First-principles data

SiIN(CH3)2* → N(CH3)2* + SiI* on the Si-terminated (10-11) surface of hexagonal MoSi2 / harmonic transition-state theory on rev-vdW-DF2 (remark: this method missed its lab check on barriers) / log10(k_1/s⁻¹), forward step, T = 200 °C: 7.5 / log10(k_1/s⁻¹), forward step, T = 300 °C: 8.6 / log10(k_1/s⁻¹), forward step, T = 400 °C: 9.3 / log10(k_rev/s⁻¹) at 300 °C, per site at unit coverages: 7.3